crystal; space group; functional; result
Ca2FeAgN; P4/mmm; r²SCAN; "3d-projected local density of states at the Fermi level per eV per calcium atom 0.82; 3d-projected local density of states at the Fermi level per eV per iron atom 0.86; 4d-projected local density of states at the Fermi level per eV per silver atom 0.025; 2p-projected local density of states at the Fermi level per eV per nitrogen atom 0.14"
Sc5NiAu4; P4/mmm; r²SCAN; "ε2 at 0.5 eV excluding the intraband (Drude) term 54; ε2 at 0.75 eV excluding the intraband (Drude) term 20; ε2 at 1 eV excluding the intraband (Drude) term 9.1; ε2 at 1.25 eV excluding the intraband (Drude) term 5.3; ε2 at 1.5 eV excluding the intraband (Drude) term 4.8; ε2 at 2 eV excluding the intraband (Drude) term 5.5"